compound & symmetry & case & functional & calculated bandgap energy [eV] \\
\hline
ordered Na$_2$Se$_{0.25}$S$_{0.75}$ & Pm-3m & - & HSE06@PBE & 3.33 \\
Bi & - & (11-20) film, about 12 Å thick, with In for the outermost Bi & HSEsol & 0.00 \\